First-principles data

RuCo3Si4 [R3] by PBEsol -> density of states N(E) averaged over approximately E_F ± 0.2 eV 0.618 states/eV per atom, spin polarization near the Fermi level -33.76 %, maximum spin magnetic moment on a single atom 0.249 Bohr magnetons